an O vacancy near the interface of orthorhombic HfO2(100) on amorphous SiO2 (0.3 Å into the orthorhombic HfO2 from interface 2, at a site bonded to 2 Hf + 1 Si) was studied in HISS (remark: one site in one model; the same calculation in HSE06 missed its lab check), where its thermodynamic transition level (0/-1) with respect to the valence band maximum of orthorhombic HfO₂ equals 5.91 eV and its thermodynamic transition level (-1/-2) with respect to the valence band maximum of orthorhombic HfO₂ equals 6.33 eV.

Within optB88-vdW//rev-vdW-DF2, HF adsorbed on F-precovered (8.9 nm⁻²) Si-terminated Mo₃Si(110) (1.35 nm² cell) (remark: the same calculation in rev-vdW-DF2 missed its lab check on clean surfaces; the surface itself rearranges; it binds differently on the clean surface) is found to have a shift in adsorption energy vs. the clean surface (positive if weaker) of -0.66 eV.